Q: What does PET-OMAD-S (machine-learned potential) give for SnGe4Pb in P3m1?
A: The volume is 27.6 Å³/atom.

Q: What does optPBE-vdW give for ZrS₂O₆ in P3̄m1, trigonal?
A: The onset of strong absorption (10 per μm) is 4.421 eV, the reflectance at 589 nm is 11.13 %, the refractive index at 589 nm is 2.002, the extinction coefficient at 589 nm is 0.000, the refractive index at 193 nm is 1.623 and the extinction coefficient at 193 nm is 1.230.

Task: estimate the GGA-PBEsol result for CuIn₃ in Pm3̄m, cubic.
Answer: density of states within about 0.2 eV of the Fermi level 0.446 states/eV per atom and mean Fermi velocity 12.57 10⁵ m/s

Task: estimate the SevenNet-l3i5+D3(BJ) (machine-learned potential) result for C3F3BrN2S3 in P21/m (remark: doubtful: it relaxed to a cell whose proportions differ from the given one's by over 8%).
Answer: lowest optical phonon at the zone centre (negative if imaginary) -52.61 cm⁻¹